Simulation summary

We ran vdW-DF-C09 on a neutral Al vacancy (4-fold site) in a sheet of H2Al2SO3 (32-atom cell, from the pure elements) (remark: doubtful: it includes the strain energy of another functional's geometry) and found that its E_f is 6.7 eV.